V in Im3̄m, cubic, +1.5% uniaxial deformation along [111] by HISS → density of electronic states g(E) within roughly 0.2 eV on either side of the Fermi level 1.258 states/eV per atom, Fermi velocity averaged over the Fermi surface 5.318 10⁵ m/s, total energy per atom referenced to zero strain -2.703 meV atom⁻¹, uniaxial stress (+ tensile, − compressive) -3.227 GPa